purple plague (AuAl2) (Fm-3m), dilute Sr solute | r2SCAN (remark: it replaces Al; with a chemical potential of -0.63 eV for the replaced atom) | solution energy relative to the elemental solute 1.28 eV
SrAgAsO<sub>4</sub> (Cmcm, orthorhombic), molybdenum-for-arsenic substitution (Mo<sub>As</sub>), in equilibrium with the phases into which the crystal would decompose | r²SCAN with HSE06 band edges (remark: further charges may be stable) | defect formation energy at mid-gap 0.88 eV
Sc<sub>2</sub>Se<sub>2</sub>S (C2/m, monoclinic), (131) face, S termination above Sc<sub>4</sub>Se<sub>4</sub> | r2SCAN | shift of the outer S atoms toward the vacuum, relative to the slab midplane 0.15 angstrom
zinc-blende AlP (F-43m), Si on P's site | HSE06 | (+1/0) charge transition level above the VBM 0.23 eV | (+1/0) charge transition level below the CBM 2.06 eV | (0/-1) charge transition level above the VBM 0.80 eV | (0/-1) charge transition level below the CBM 1.49 eV
beta-HgS (F-43m, cubic), sulfur vacancy defect (v<sub>S</sub>) | r²SCAN+rVV10 with HSE06 band edges (remark: further charges may be stable) | (+2/+1) charge transition level above the VBM 0.38 eV | (+2/+1) charge transition level below the CBM 0.01 eV | (+1/0) charge transition level above the VBM 0.39 eV | (+1/0) charge transition level below the CBM 0.00 eV
Ag2HgSiSe2S2 (Fmm2), S vacancy | HSE06 (remark: further charges may be stable) | (+2/0) charge transition level above the VBM 0.54 eV | (+2/0) charge transition level below the CBM 0.52 eV
Ag<sub>2</sub>TiF<sub>6</sub> (P4<sub>2</sub>/mnm, tetragonal), niobium-for-titanium substitution (Nb<sub>Ti</sub>) | r²SCAN with HSE06 band edges (remark: further charges may be stable) | emission linewidth at room temperature for hole capture by the 0 charge state 0.61 eV
ordered MgSe<sub>0.5</sub>S<sub>0.5</sub> (R-3m, rhombohedral), ytterbium-for-magnesium substitution (Yb<sub>Mg</sub>) | r²SCAN with HSE06 band edges | ZPL position for electron capture by a center of charge +1 1.62 eV | relaxation energy for electron capture in charge state +1 0.37 eV | mean phonon energy E<sub>ph</sub> for capture of an electron by the +1 charge state 35 meV | lower limit of the Huang-Rhys parameter for electron capture at q = +1 10.5 | classical CC-diagram barrier to nonradiative electron trapping by a defect of charge +1 1.06 eV | photoluminescence peak energy for radiative recombination of a conduction-band electron with the defect in charge state +1 1.25 eV
K<sub>2</sub>MgH<sub>4</sub> (I4/mmm, tetragonal), copper-for-magnesium substitution (Cu<sub>Mg</sub>) | r²SCAN with HSE06 band edges (remark: further charges may be stable) | (0/-1) charge transition level above the VBM 2.77 eV | (0/-1) charge transition level below the CBM 1.74 eV
α-GaF<sub>3</sub>, (11-20) face, 2 F termination above F, from the bulk band edges | r2SCAN | EA 6.13 eV
CdGa4P4S (R3m), Co on Ga's site, site 3a at 0 0 0.2 | r²SCAN with HSE06 band edges (remark: further charges may be stable) | number of unpaired electrons per defect of charge +1 1 | number of unpaired electrons per defect of charge -1 3 | number of unpaired electrons per defect of charge -2 2
CuVO<sub>3</sub> (Im-3, cubic), neutral copper vacancy defect (Va<sub>Cu</sub>), site 2a at 0 0 0, Cu-rich | r2SCAN (remark: Another defect let the crystal relax to a form that is 4 meV per atom lower, so the crystal may be unstable, though in a metal so small a gain may come from the sampling of k-points) | defect formation energy -0.69 eV
alpha-Al<sub>2</sub>O<sub>3</sub>, vacancy–carbon complex (v<sub>Al</sub>–C<sub>Al</sub>) | HSE06 (remark: v_Al can rearrange into a lower defect) | association energy for Fermi level in the middle of the gap (energy released on pairing) 2.41 eV | association energy for neutral defects (energy released on pairing) 5.23 eV
Cu<sub>2</sub>HgGeTe<sub>2</sub>Se<sub>2</sub> (C2, monoclinic), nitrogen-for-selenium substitution (N<sub>Se</sub>), in the growth that favours it most | r²SCAN+rVV10 with HSE06 band edges | defect formation energy ΔH<sub>D</sub>,q (q = 0, E<sub>F</sub> = E<sub>V</sub>) 2.80 eV | defect formation energy ΔH<sub>D</sub>,q (q = -1, E<sub>F</sub> = E<sub>V</sub>) 2.86 eV
SrBiO<sub>2</sub>Br (Cmcm, orthorhombic), selenium-for-bromine substitution (Se<sub>Br</sub>) | r²SCAN with HSE06 band edges | (+1/0) charge transition level above the VBM 0.54 eV | (+1/0) charge transition level below the CBM 3.72 eV | (0/-1) charge transition level above the VBM 1.17 eV | (0/-1) charge transition level below the CBM 3.08 eV
wurtzite ZnO, vacancy–sulfur complex (v<sub>O</sub>–S<sub>O</sub>) | HSE06 (remark: the host may rearrange around S_O(+2)) | association energy for Fermi level at the valence band maximum (energy released on pairing) -0.04 eV
ZrTi<sub>4</sub>N (C2/c, monoclinic), (20-1) face, ZrTi<sub>4</sub> termination above N | r2SCAN | work function φ 4.20 eV
KNH<sub>2</sub> (P2<sub>1</sub>/m, monoclinic), (111) face, H termination above N, from the bulk band edges | r²SCAN+rVV10 | EA 0.52 eV
w-AlN, zinc–zinc complex (Zn<sub>Al</sub>–Zn<sub>Al</sub>) | PBE0 | (+1/0) charge transition level above the VBM 0.64 eV | (0/-1) charge transition level above the VBM 1.10 eV | (-1/-2) charge transition level above the VBM 2.17 eV
pseudowollastonite-type SrSiO<sub>3</sub>, (110) face, a half layer of Sr termination above O, from the bulk band edges | HSE06 | EA 0.47 eV
PbTi3O7 (P21/m) | r2SCAN | atomic volume 12.2 Å³/atom
Si<sub>1−x</sub>Ge<sub>x</sub> (x = 0.755) (Fd-3m, cubic), statistically disordered mixed crystal | HSE06 | theoretical SOC-corrected band gap 0.97 eV | theoretical direct gap E<sub>g</sub>^dir 1.59 eV | theoretical bandgap bowing coefficient b 0.20 eV
MgCuAl2 (Cmcm), (001) surface, ending in half a plane of MgCu over Al | r2SCAN | work function φ 3.96 eV
Cu<sub>2</sub>HgSiSe<sub>2</sub>S<sub>2</sub> (Fmm2, orthorhombic), nitrogen-for-sulfur substitution (N<sub>S</sub>), in the growth that favours it most | r²SCAN with HSE06 band edges | defect formation energy at mid-gap 2.86 eV